First-principles data

Within B3LYP-D4/C-PCM with 12 explicit outer waters, [Ni(H2PO4)2(H2O)4](aq) (octahedral, triplet, ligand bound by 2 phosphoryl O, protonated at phosphoryl O ×4; ligand, in any protonation state: phosphate) is found to have a mean bond length from Ni to the ligand's phosphoryl O of 2.089 Å, a mean bond length from Ni to water of 2.102 Å, a number of hydrogen bonds donated to the outer waters of 7 and a number of hydrogen bonds accepted from the outer waters of 7.